We ran hybrid DFT (HSE06) on an indium-on-zinc substitution next to a nitrogen-on-oxygen substitution in zinc monoxide (ZnO) (charge +1, spin 1/2, about C1 symmetry, nucleus: Zn with 3 O at 1.96 to 1.99 Å and 1 N at 1.98 Å, 1.98 Å from the atom with the most spin) and found that its ⁶⁷Zn electric quadrupole coupling e²qQ/h is 8.45 MHz, its quadrupole asymmetry parameter is 0.45, its Voronoi atomic spin population ρ is 0.017 electrons, its s contribution to the site's PAW-sphere spin magnetisation is -0.004 electrons, its net p-electron spin within the atom's projector augmented-wave sphere is -0.001 electrons and its d-projected spin magnetization within the atom's PAW sphere is 0.021 electrons.